Computed values

Formula, Case, Theory, Remark, Etch product desorption energy [eV]
5-coordinate surface site on α-AlF3(01-12), "reaction Al(DME)* + 3 F* → Al vacancy + AlF3(DME)(g) (DME = 1,2-dimethoxyethane) at a top Al atom (originally bonded to 5 F), surface unit cell of 1.92 nm²", rev-vdW-DF2//r2SCAN+rVV10, not checked against measurements, 5.53
fivefold site on the (01-12) surface of GaF3, "reaction Ga(tfac)3* → Ga vacancy + Ga(tfac)3(g) (tfac = trifluoroacetylacetonate) at a top Ga atom (originally bonded to 5 F), surface unit cell of 2.01 nm²", RPBE//r2SCAN+rVV10, not checked against measurements; a state may be metastable, -1.72
ZnF2(110), "reaction Zn(OiPr)2* → Zn vacancy + Zn(OiPr)2(g) at a top Zn atom (originally bonded to 5 F), surface unit cell of 1.65 nm²", HSE06-D3(BJ)//r2SCAN+rVV10, not checked against measurements; a state may be metastable, 3.87
fivefold site on the (100) surface of ScF3, "reaction Sc(OiPr)3* → Sc vacancy + Sc(OiPr)3(g) at a top Sc atom (originally bonded to 5 F), surface unit cell of 1.62 nm²", r2SCAN+rVV10, not checked against measurements; a state may be metastable; includes a rearrangement of the surface; the vacancy's form may be peculiar to r2SCAN+rVV10, 5.60